When a t-ZrO₂ (110) slab in vacuum (P42/nmc, 6 cation layers) (indexed on a 3.6 × 3.6 × 5.2 Å cell, at -1.5% biaxial strain, bare) is calculated with r2SCAN+rVV10 (remark: not checked against measurements), the in-plane stress along the 5.01 Å cell edge in the bulk crystal at the same strain (tensile positive) is -8.00 GPa, the bulk in-plane stress normal to the 5.01 Å cell axis at the film's strain (negative if compressive) is -5.96 GPa and the abs(σ_xy) of the bulk at equal strain (x ∥ 5.01 Å cell edge, xy = film plane) is 0.00 GPa.
When a free-standing (010) film of 6 cation layers cut from monoclinic (P21/c) HfO2 (at -1.5% biaxial strain, bare) is calculated with r2SCAN+rVV10 (remark: not checked against measurements), the in-plane stress along the 5.01 Å cell edge in the bulk crystal at the same strain (tensile positive) is -4.49 GPa, the bulk in-plane stress normal to the 5.01 Å cell axis at the film's strain (negative if compressive) is -3.77 GPa, the abs(σ_xy) of the bulk at equal strain (x ∥ 5.01 Å cell edge, xy = film plane) is 1.41 GPa, the surface stress f along the 5.01 Å cell axis (f > 0 for tension) is -0.53 N/m, the surface stress σ_s perpendicular to the 5.01 Å cell vector (negative if compressive) is 2.73 N/m and the unsigned shear surface stress along the cell's 5.01 Å side is 0.23 N/m.